DFT results

## an O vacancy with added 2 F near the interface of amorphous Al2O3 on amorphous InGaZn4O7, 2.2 Å into the amorphous InGaZn4O7 from interface 1
HSE06 hybrid DFT results
remark: one site in one model; not checked against measurements
binding energy relative to 2 separated F interstitials 7.0 Å deep in amorphous InGaZn4O7 (positive for binding), with the Fermi level at the a-InGaZn4O7 CBM: 0.70 eV